DFT results

Within PBEsol, In2Ga3PAs4 (Imm2) (remark: without LO-TO splitting) is found to have a highest Γ-point phonon frequency of 322 1/cm. YGeS (I4/mmm) was studied in PBEsol (remark: without LO-TO splitting), where its highest Γ-point phonon frequency equals 294 1/cm. Within PBEsol, AlIn$_{4}$P$_{2}$Sb$_{3}$ (Cm, monoclinic) (remark: without LO-TO splitting) is found to have a highest Γ-point phonon frequency of 335 1/cm. Within PBEsol, Ni$_{2}$Pd (P$\bar{3}$m1, trigonal) (remark: without LO-TO splitting) is found to have a highest Γ-point phonon frequency of 296 1/cm. F$_{6}$MoSr (I4/m, tetragonal) was studied in SevenNet-0 (machine-learned potential) (remark: without LO-TO splitting), where its highest Γ-point phonon frequency equals 601 1/cm. Within EAM (force field), Co2Ni3 (I4/mmm) (remark: without LO-TO splitting) is found to have a highest Γ-point phonon frequency of 309 1/cm. AuV$_{5}$ (Cmmm, orthorhombic) was studied in MACE-MPA-0 (machine-learned potential) (remark: without LO-TO splitting), where its highest Γ-point phonon frequency equals 245 1/cm. Within PET-OMat-S (machine-learned potential), SrRuFeO6 (P312) (remark: without LO-TO splitting) is found to have a highest Γ-point phonon frequency of 663 1/cm. Within SevenNet-l3i5 (machine-learned potential), Cu2HgGeSe2Te2 (Fmm2) (remark: without LO-TO splitting) is found to have a highest Γ-point phonon frequency of 230 1/cm. Within PBEsol, Ni$_{2}$Sb$_{2}$Y (P4/nmm, tetragonal) (remark: without LO-TO splitting) is found to have a highest Γ-point phonon frequency of 263 1/cm. Within SevenNet-l3i5 (machine-learned potential), La$_{4}$Pt$_{4}$Sr (I4/m, tetragonal) (remark: without LO-TO splitting) is found to have a highest Γ-point phonon frequency of 110 1/cm. RuAgO4 (P-1) was studied in PBEsol (remark: without LO-TO splitting), where its highest Γ-point phonon frequency equals 809 1/cm. CdPb$_{2}$SSe$_{2}$ (Imm2, orthorhombic) was studied in PBEsol (remark: without LO-TO splitting), where its highest Γ-point phonon frequency equals 190 1/cm. Within PBEsol, Al$_{5}$Fe$_{2}$Ti (I4/mmm, tetragonal) (remark: doubtful: it relaxed to a cell whose proportions differ from the given one's by over 8%; without LO-TO splitting) is found to have a highest Γ-point phonon frequency of 399 1/cm. Within PBEsol, Al$_{4}$Pt$_{2}$Ti (R$\bar{3}$m, rhombohedral) (remark: without LO-TO splitting) is found to have a highest Γ-point phonon frequency of 373 1/cm. AsBi$_{3}$Se$_{3}$ (P2$_{1}$/m, monoclinic) was studied in MACE-MPA-0+D3(BJ) (machine-learned potential) (remark: without LO-TO splitting), where its highest Γ-point phonon frequency equals 176 1/cm. Within PET-MAD-S 1.6 (machine-learned potential), CaPt$_{3}$Sc$_{2}$ (P4/mmm, tetragonal) (remark: without LO-TO splitting) is found to have a highest Γ-point phonon frequency of 262 1/cm. AlCsSe$_{2}$ (Ama2, orthorhombic) was studied in PBEsol (remark: without LO-TO splitting), where its highest Γ-point phonon frequency equals 438 1/cm. CMgTi$_{2}$ (R$\bar{3}$m, rhombohedral) was studied in PBEsol (remark: without LO-TO splitting), where its highest Γ-point phonon frequency equals 655 1/cm. Mg2Zn3Al2 (C2/m) was studied in SevenNet-l3i5 (machine-learned potential) (remark: doubtful: it relaxed to a cell whose proportions differ from the given one's by over 8%; without LO-TO splitting), where its highest Γ-point phonon frequency equals 275 1/cm. Within PBEsol, CoIr (I4$_{1}$/amd, tetragonal) (remark: without LO-TO splitting) is found to have a highest Γ-point phonon frequency of 245 1/cm. Co$_{2}$RuTa (I4/mmm, tetragonal) was studied in MACE-MPA-0 (machine-learned potential) (remark: without LO-TO splitting), where its highest Γ-point phonon frequency equals 189 1/cm. Ag$_{3}$Au$_{8}$ (C2/m, monoclinic) was studied in PBEsol (remark: without LO-TO splitting), where its highest Γ-point phonon frequency equals 156 1/cm. BiCl$_{6}$CoRb (P312, trigonal) was studied in SevenNet-0 (machine-learned potential) (remark: without LO-TO splitting), where its highest Γ-point phonon frequency equals 243 1/cm.